{"formula": "Co at the Σ3 (112)[1-10] symmetric tilt grain boundary in fcc Cu", "case": "substituting on the most open Cu site, one solute atom per 0.63 nm²", "xc": "r2SCAN meta-GGA", "remark": "this method missed its lab check", "segregation energy from a substitutional site in bulk Cu (negative if bound) [eV]": 0.07}
{"formula": "Mn at the coincidence interface of Cu(111) with bcc Ta(110)", "case": "substituting on the most compressed Cu site, one solute atom per 0.78 nm², matched at 14:10 surface cells, rotated by 10.2°, Ta strained by 3.1% and -2.7%", "xc": "r2SCAN meta-GGA", "remark": "not checked against measurements; an idealized interface, with no sites tried inside the Ta", "segregation energy from a substitutional site in bulk Cu (negative if bound) [eV]": 0.06}
{"formula": "Pd at the Cu(111)/TiN(111) coincidence interface with Ti-terminated TiN", "case": "A = 0.66 nm² per solute, coincidence lattice of 4:3 surface meshes, azimuthal rotation 30°, TiN strained by -2.4% and -2.4%", "xc": "r2SCAN meta-GGA", "remark": "not checked against measurements; an idealized interface, with no sites tried inside the TiN", "segregation energy from a substitutional site in bulk Cu (negative if bound) (most stable site) [eV]": -0.26}
{"formula": "zinc at the coincidence-lattice interface of copper (111) with the (0001) face of β-phase Si3N4", "case": "on the most strongly compressed Cu site, 0.50 nm²/solute, 9:1 matched surface cells, rotated 0°, Si3N4 strained by -0.3%/-0.3%", "xc": "r2SCAN meta-GGA", "remark": "not checked against measurements; an idealized interface, with no sites tried inside the Si3N4", "segregation energy from a substitutional site in bulk Cu (negative if bound) [eV]": 0.03}
{"formula": "chlorine at the coincidence interface joining the (111) face of copper to the tantalum-terminated (0001) face of trigonal Ta2N", "case": "solute on an Cu site 1.0 Å from the interface, one per 0.72 nm², 13:9 cell match, 13.9° rotation, Ta2N strain -1.2% and -1.2%", "xc": "r2SCAN meta-GGA", "remark": "not checked against measurements; an idealized interface, with no sites tried inside the Ta2N", "segregation energy from a substitutional site in bulk Cu (negative if bound) [eV]": -0.10}
{"formula": "Ag at the coincidence interface of Cu(111) with Ru(0001)", "case": "one solute atom per 0.72 nm², matched at 13:12 surface cells, rotated by 16.1°, Ru strained by -2.7% and -2.7%", "xc": "RPBE", "remark": "not checked against measurements; an idealized interface, with no sites tried inside the Ru", "segregation energy from a substitutional site in bulk Cu (negative if bound) (most stable site) [eV]": -0.09}
{"formula": "Ru-segregated Cu(111)/Ti(0001) coincidence interface", "case": "most strongly binding interstitial site, one solute atom every 0.66 nm², supercell of 4:3 surface cells, 30° in-plane rotation, -0.6% and -0.6% strain on the Ti side", "xc": "r2SCAN meta-GGA", "remark": "not checked against measurements; an idealized interface, with no sites tried inside the Ti", "segregation energy from a substitutional site in bulk Cu (negative if bound) [eV]": 0.44}
{"formula": "interfacial Cl in the Cu(111)/Al2O3(0001) coincidence interface (alpha polymorph of Al2O3, Al-terminated)", "case": "A = 0.72 nm² per solute, coincidence lattice of 13:4 surface meshes, azimuthal rotation 13.9°, Al2O3 strained by -4.2% and -4.2%", "xc": "RPBE", "remark": "not checked against measurements; an idealized interface, with no sites tried inside the Al2O3; the cell's two interfaces act on each other across the thin layer", "segregation energy from a substitutional site in bulk Cu (negative if bound) (most stable site) [eV]": -1.97}
{"formula": "Ag at the coincidence interface of Cu(111) with Si-terminated 3C-SiC(111)", "case": "substituting for Cu 1.2 Å from the interface plane, one solute atom per 0.72 nm², matched at 13:9 surface cells, rotated by 13.9°, SiC strained by -1.4% and -1.4%", "xc": "r2SCAN meta-GGA", "remark": "not checked against measurements; an idealized interface, with no sites tried inside the SiC", "segregation energy from a substitutional site in bulk Cu (negative if bound) [eV]": -0.05}
{"formula": "interfacial In in the Cu(111)/Ta-TaN(0001) coincidence interface (Ta-terminated TaN, WC structure type)", "case": "A = 0.66 nm² per solute, coincidence lattice of 4:3 surface meshes, azimuthal rotation 30°, TaN strained by -0.6% and -0.6%", "xc": "RPBE", "remark": "not checked against measurements; an idealized interface, with no sites tried inside the TaN", "segregation energy from a substitutional site in bulk Cu (negative if bound) (most stable site) [eV]": -0.17}
{"formula": "chlorine at the coincidence interface joining Cu(111) to a graphene bilayer", "case": "most stable interstitial site, one solute atom per 0.66 nm², matched at 12:13 surface cells, rotated by 16.1°, graphene strained by -1.5% and -1.5%", "xc": "r2SCAN+rVV10", "remark": "not checked against measurements; an idealized interface, with no sites tried inside the graphene", "segregation energy from a substitutional site in bulk Cu (negative if bound) [eV]": -1.95}
{"formula": "Ag at the coincidence interface of Cu(111) with Al-terminated wurtzite AlN(0001)", "case": "one solute atom per 0.72 nm², matched at 13:9 surface cells, rotated by 13.9°, AlN strained by -2.2% and -2.2%", "xc": "RPBE", "remark": "not checked against measurements; an idealized interface, with no sites tried inside the AlN", "segregation energy from a substitutional site in bulk Cu (negative if bound) (most stable site) [eV]": -0.28}
{"formula": "interfacial Mg in the Cu(111)/SiO2(0001) coincidence interface (crystalline SiO2, α-quartz structure, O-terminated)", "case": "substituting for Cu on the interface plane, one solute atom per 0.66 nm², matched at 4:1 surface cells, rotated by 0°, SiO2 strained by 2.8% and 2.8%", "xc": "r2SCAN meta-GGA", "remark": "not checked against measurements; an idealized interface, with no sites tried inside the SiO2; the solute relaxes over 1 Å off that site", "segregation energy from a substitutional site in bulk Cu (negative if bound) [eV]": -1.53}